Simulation summary

Hf4AlC2Sb (P-6m2), Bi substituting for Sb, 1 in 4
functional: MACE-MPA-0 (machine-learned potential)
substitution energy: 0.64 eV